{"compound": "NbTlOBr4", "space_group": "C2", "system": "2D sheet, 1L nanosheet", "method": "HSE06 hybrid DFT", "computed bandgap energy [eV]": 2.0}
{"compound": "2H-tungsten telluride", "system": "Ge(Te) center, 1 out of 16", "method": "TM", "remark": "doubtful: it includes the strain energy of another functional's geometry", "substitution energy E_sub [eV]": 1.8}
{"compound": "SnGeSi4", "space_group": "I-4m2", "system": "(100) surface, 4.0 Å film, hydrogen-capped", "method": "HSE06 hybrid DFT", "film thickness t between the outermost non-hydrogen atom centers [Å]": 2.125, "minimum pair distance r_min (H atoms omitted) [Å]": 2.333}
{"compound": "bismuth niobate (BiNbO4)", "space_group": "I41/a", "measured": "BiNbO4 (phase not stated): band gap = 2.6 eV", "method": "r2SCAN meta-GGA", "computed bandgap energy [eV]": 3.2}
{"compound": "(100) NiZrGe surface", "space_group": "P4/nmm", "system": "t_film = 13.3 Å", "method": "rev-vdW-DF2", "work function [eV]": 4.1}
{"compound": "PdIrMg4Ge2", "space_group": "P-6m2", "method": "DFT (PBEsol)", "ΔEf [eV atom⁻¹]": -0.5}
{"compound": "ZrHf4BN4", "space_group": "I4/m", "method": "DFT (PBEsol)", "N(E) within ~0.4 eV of EF [states/eV per atom]": 0.251, "mixing energy relative to Hf5BN4 and Zr5BN4 in the I4/m structure [meV atom⁻¹]": 1.071}
{"compound": "ZnBaGe", "system": "(11-20) surface slab, approximately 9 Å thick, with Ca on the outermost Ba sites", "method": "r2SCAN meta-GGA", "electron affinity (EA) [eV]": 3.8}
{"compound": "Al2Ge2O7", "space_group": "C2/c", "method": "SCAN", "computed direct gap Eg,dir [eV]": 4.236}
{"compound": "Ni3Pt2Co3", "space_group": "Pmmm", "method": "PET-OMat-S (machine-learned potential)", "average volume per atom [Å^3/atom]": 12}
{"compound": "Rh7PdMo", "space_group": "Imm2", "method": "r2SCAN meta-GGA", "computed bandgap energy [eV]": 0.0}
{"compound": "Pd3RhCa4", "space_group": "P4/mmm", "system": "V(Pd)^× center (site 3 of 3), 32-atom supercell, referenced to the pure elements", "method": "SG4", "remark": "doubtful: it includes the strain energy of another functional's geometry", "energy of formation [eV]": 0.8}
{"compound": "Al2Ta5ZrC4", "space_group": "P-3m1", "system": "Hf(Ta) center (site 3 of 3), 1 out of 20", "method": "HISS", "N(E) within ~0.4 eV of EF [states/eV per atom]": 0.221}
{"compound": "(100) GaPd8Te2 surface", "space_group": "P-1", "system": "t_film = 8.1 Å", "method": "r2SCAN meta-GGA", "N(E) within ~0.2 eV of EF [states/eV per atom]": 0.519}
{"compound": "ScPdAg", "space_group": "Cmcm", "system": "(010) surface, 13.7 Å film", "method": "r2SCAN meta-GGA", "mean NN distance [Å]": 2.780, "geometric slab thickness excluding atomic radii [Å]": 11.65, "minimum atomic pair distance r_min [Å]": 2.763}
{"compound": "(110) Al5Ni2Pt2Rh surface", "space_group": "P4/mmm", "system": "t_film = 4.2 Å", "method": "HSEsol+SOC", "N(E) within ~0.2 eV of EF [states/eV per atom]": 0.412}
{"compound": "CoNi2Cu", "space_group": "P4/mmm", "system": "(110) surface, 7.0 Å film", "method": "PET-OMat-S (machine-learned potential)", "surface energy γ [J/m2]": 2.3}
{"compound": "Cu3Sn", "space_group": "P63/mmc", "system": "In substituting for Cu, 1 in 18", "method": "r²SCAN+SOC", "N(E) within ~0.4 eV of EF [states/eV per atom]": 0.234}
{"compound": "NiTi3", "space_group": "Imm2", "system": "Co(Ni) center, 1 out of 9", "method": "r²SCAN+SOC", "N(E) within ~0.4 eV of EF [states/eV per atom]": 1.095}
{"compound": "(001) In6Pt4Ba surface", "space_group": "I-42m", "system": "t_film = 10.0 Å", "method": "optB88-vdW", "work function [eV]": 3.9}
{"compound": "Zn9Ag2Ca", "space_group": "C2/m", "method": "r²SCAN+D3(BJ)", "N(E) within ~0.4 eV of EF [states/eV per atom]": 0.203}
{"compound": "ordered Cd0.5Hg0.5S", "system": "(100) surface slab, approx. thickness: 10 Å, orientation: {110} (parent cubic basis), substitution: Se for outermost S", "method": "HSE06 hybrid DFT", "ionization potential [eV]": 6.0}
{"compound": "(10-10) SnRh3 surface", "space_group": "P63/mmc", "system": "t_film = 14.5 Å", "method": "HSE06 hybrid DFT", "remark": "doubtful", "N(E) within ~0.2 eV of EF [states/eV per atom]": 0.512}
{"compound": "tetragonal lead(II,IV) oxide", "system": "Ge(Pb) center (6-fold site), 1 out of 12", "method": "DFT (PBEsol)", "substitution energy E_sub [eV]": -2.2}
{"compound": "Zn3La2Ba", "space_group": "P4/mmm", "system": "V(Zn)^× center (14-fold site), 24-atom supercell, referenced to the pure elements", "method": "WC", "remark": "doubtful: it includes the strain energy of another functional's geometry", "energy of formation [eV]": 1.4}
{"compound": "Hf2Ni4ZnGa", "space_group": "P-3m1", "system": "(10-10) surface, 10.5 Å film", "method": "DFT (PBEsol)", "surface energy γ [J/m2]": 2.6}
{"compound": "InGa5Al2N8", "space_group": "P-4m2", "system": "Si substituting for N (next to 1 Al and 3 Ga), 1 in 16", "method": "DFT-LDA", "remark": "doubtful: it includes the strain energy of another functional's geometry", "substitution energy E_sub [eV]": 5.9}
{"compound": "Rh2Cr2C", "system": "(10-11) surface slab, roughly 9 angstroms thick, using the ordered phase's crystallographic axes", "method": "r2SCAN meta-GGA", "remark": "doubtful", "N(E) within ~0.2 eV of EF [states/eV per atom]": 0.842, "spin polarisation near the Fermi level [%]": 8.36, "max. atomic spin moment ms [Bohr magnetons]": 2.318}
{"compound": "CuCoRu", "system": "(10-10) surface slab, thickness: approx. 9 Å", "method": "HSE06 hybrid DFT", "remark": "doubtful", "work function [eV]": 4.4}
{"compound": "Mg2BaS3", "space_group": "Immm", "system": "Se(S) center (6-fold site), 1 out of 27", "method": "DFT-LDA", "remark": "doubtful: it includes the strain energy of another functional's geometry", "substitution energy E_sub [eV]": 0.6}
{"compound": "PdIrTa10", "space_group": "P-1", "method": "r2SCAN meta-GGA", "average volume per atom [Å^3/atom]": 17}
{"compound": "Pd3Pt2Y", "space_group": "R-3m", "method": "r²SCAN+SOC", "N(E) within ~0.4 eV of EF [states/eV per atom]": 0.711}